Calculated properties

Q: What does r2SCAN+rVV10 give for monoclinic MnHfSe4 (manganese hafnium selenide) (P2/m, no. 10)?
A: The bulk modulus B_0 is 34 GPa.

Q: What does r2SCAN+U give for orthorhombic NiRhO4 (nickel rhodium oxide) (Cmmm, no. 65)?
A: The total magnetic moment per atom is 0.01 μB per atom.

Task: estimate the r²SCAN result for orthorhombic Mg-Au-Zn compound MgAu3Zn4 (Immm, no. 71).
Answer: ε_2^inter(0.5 eV) 80, ε_2^inter(0.75 eV) 44, ε_2^inter(1 eV) 35, ε_2^inter(1.25 eV) 28, ε_2^inter(1.5 eV) 22 and ε_2^inter(2 eV) 13

Q: What does r²SCAN give for orthorhombic CuMnSnSe4 (copper manganese tin selenide) (Imma, no. 74)?
A: The per-atom electron population of the occupied Sn(5p) states is 2.0, the per-atom electron population of the occupied Se(4p) states is 4.7 and the occupied Se 4p band centre relative to E_F is -3.25 eV.

Task: estimate the HSE06 result for Rb2RuBr4Cl2 (C2/m).
Answer: theoretical direct gap E_g^dir 1.77 eV

Task: estimate the r²SCAN result for cubic Ba-Sr-Ag compound Ba12SrAg6 (Im-3, no. 204).
Answer: site-projected magnetic moment of Sr 0.07 μ_B

Q: What does r2SCAN+rVV10 shifted to the HSE06 gap give for monoclinic K2LaNpS4 (potassium lanthanum neptunium sulfide) (P2/m, no. 10)?
A: The long-wavelength refractive index is 2.20, the high-frequency dielectric constant is 4.84, the refractive index at 589 nm is 2.43, the optical anisotropy Δn in the long-wavelength limit is 0.230, the birefringence value (Δn) at λ = 589 nm is 0.467 and the lowest photon energy with direct absorption coefficient α_dir ≥ 1 μm⁻¹ is 2.25 eV.

Q: What does r2SCAN+rVV10 give for tetragonal Rb4VTe4 (rubidium vanadium telluride) (P42/nmc, no. 137)?
A: The VBM offset between the two spin channels is 0.64 eV and the onset of opposite-spin states above the bottom of the conduction band is 1.00 eV.

Q: What does r²SCAN give for Pt2Ag5Au4 (P2/m)?
A: The theoretical band gap with SOC is 0.00 eV.

Task: estimate the HSE06 result for trigonal Mg4ZnO6H2 (P-3m1, no. 164).
Answer: theoretical direct gap E_g^dir 5.21 eV and theoretical band gap with SOC 5.20 eV

Task: estimate the r2SCAN + spin-orbit coupling result for orthorhombic Ra3SrSe4 (radium strontium selenide) (Cmmm, no. 65).
Answer: VB spin splitting 0.00 meV, linear-in-k valence-band spin-splitting parameter 0.00 eV Å, CB spin splitting 0.00 meV and coefficient α of the linear-in-k spin splitting in the conduction band 0.00 eV Å

Q: What does r2SCAN+rVV10 give for trigonal NaSrYBr6 (sodium strontium yttrium bromide) (P-31c, no. 163)?
A: The DOS effective mass m_d* of the conduction band is 6.0 m0, the effective DOS N_c (T = 300 K) is 3.7e+20 per cm³, the ΔE to next CB is 0.00 eV, the hole effective mass is 1.9 m0, the hole density-of-states effective mass is 2.3 m0 and the effective valence band density of states (300 K) is 8.8e+19 per cm³.

Q: What does r²SCAN give for orthorhombic Y3O2N (Pnma, no. 62)?
A: The real part of the dielectric constant at a wavelength of 633 nm is -7.7 and the ε_2 at 633 nm is 1.3.

Task: estimate the r²SCAN result for tetragonal Pd-Zn compound Pd8Zn (I4/mmm, no. 139).
Answer: real part of the dielectric constant at a wavelength of 633 nm -15 and ε_2 at 633 nm 19

Task: estimate the r²SCAN result for monoclinic Sc-Pd-Cu compound Sc8PdCu2 (C2/m, no. 12).
Answer: V/N 20.6 Å^3/atom

Q: What does r²SCAN give for orthorhombic Sr-Zn-Al compound Sr3Zn3Al8 (Immm, no. 71)?
A: The mean net atomic charge of Sr from Bader analysis is 1.26 e, the mean net atomic charge of Zn from Bader analysis is -0.73 e and the mean net atomic charge of Al from Bader analysis is -0.20 e.

Task: estimate the r²SCAN result for rhombohedral Zr2N (zirconium nitride) (R-3m, no. 166).
Answer: lightness in the CIE L*a*b* color space 75, a* value 2, colour coordinate b* 6 and CIELAB chroma 6

Task: estimate the r²SCAN result for rhombohedral Mg-Rh-Ag compound Mg4Rh3Ag (R-3m, no. 166).
Answer: ρλ along the worst axis 13.7 ×10⁻¹⁶ Ω m²

Q: What does r2SCAN+U+rVV10 give for monoclinic Fe2SnI8 (iron tin iodide) (C2/m, no. 12)?
A: The total magnetic moment per atom is 0.00 μB per atom.

Task: estimate the r²SCAN result for hexagonal Hf-Ti-Sn compound Hf3Ti2Sn3 (P63/mcm, no. 193).
Answer: density of states at the Fermi level 0.52 per eV per atom

Task: estimate the r²SCAN result for cubic Mg-Ru-Sn compound MgRu2Sn (Fm-3m, no. 225).
Answer: ε_2^inter(0.5 eV) 20, ε_2^inter(0.75 eV) 5.6, ε_2^inter(1 eV) 3.0, ε_2^inter(1.25 eV) 2.3, ε_2^inter(1.5 eV) 2.8 and ε_2^inter(2 eV) 8.2

Task: estimate the r²SCAN result for tetragonal V-Ga compound VGa (P4/mmm, no. 123).
Answer: ρλ along the worst axis 14.5 ×10⁻¹⁶ Ω m²

Task: estimate the r²SCAN result for orthorhombic Mg-Ni-In compound Mg2NiIn2 (Ibam, no. 72).
Answer: Ni 3d PDOS at E_F (states/eV/Ni atom) 0.45, In 5s PDOS at E_F (states/eV/In atom) 0.11 and In 5p PDOS at E_F (states/eV/In atom) 0.58

Q: What does r²SCAN give for LaCo2Si (Cmcm)?
A: The bare conduction-electron plasma energy E_p is 3.02 eV, the minimum unscreened plasma energy over polarizations is 2.25 eV, the lowest-energy plasmon is 14.05 eV, the Q_LSP (−ε′/ε″) at 633 nm is 0.07, the fraction of incident sunlight absorbed by an opaque specimen is 45 % and the daylight transmittance of a 10 nm film is 24 %.